First-principles data

Q: What does DFT (r2SCAN) give for La8RuPd2 (space group C2/m)?
A: The ω_p is 2.18 eV, the root-mean-square Fermi velocity is 2.49 ×10⁵ m/s, the ρ_0 × λ is 27.5 ×10⁻¹⁶ Ω m², the ħω_p,min is 2.04 eV, the Drude plasma energy (maximum over directions) is 2.34 eV and the electrical resistivity times electron mean free path (ρ·λ) for transport along the best axis is 23.8 ×10⁻¹⁶ Ω m².

Q: What does DFT (r2SCAN) give for MoMn5 (space group F-43m)?
A: The avg. Bader charge (Mo) is 0.12 e and the avg. Bader charge (Mn) is -0.02 e.

Q: What does r²SCAN+U give for TlCu3Co4O12 (space group Im-3)?
A: The first-neighbor distance r(Cu–O) is 1.85 Å, the first-neighbor distance r(Co–O) is 1.90 Å and the first-neighbor distance r(Tl–O) is 2.51 Å.

Task: estimate the DFT (r2SCAN) result for La3Ag9Ga2 (space group Immm).
Answer: La 5d orbital occupancy per atom 2.2, occupied La 5d band center relative to the Fermi level -2.25 eV, La 4f orbital occupancy per atom 0.2, occupied La 4f band center relative to the Fermi level -1.84 eV, Ag 4d orbital occupancy per atom 9.8 and occupied Ag 4d band center relative to the Fermi level -5.08 eV

Task: estimate the DFT (r2SCAN) result for Tl2Pd3PtS6 (space group P-3m1).
Answer: energy separation between the two highest valence bands 0.22 eV

Task: estimate the hybrid DFT (HSE06) result for KAgMnBr4 (space group P21/m).
Answer: theoretical electronic band gap 3.88 eV

Q: What does DFT (r2SCAN) give for Na3Cr3SiS8 (space group R-3m)?
A: The first-neighbor distance r(Si–S) is 2.33 Å, the first-neighbor distance r(Cr–S) is 2.41 Å and the first-neighbor distance r(Na–S) is 2.83 Å.

Q: What does DFT (r2SCAN) give for La3Pd4Sn4 (space group Immm)?
A: The DOS at the Fermi level is 0.62 per eV per atom.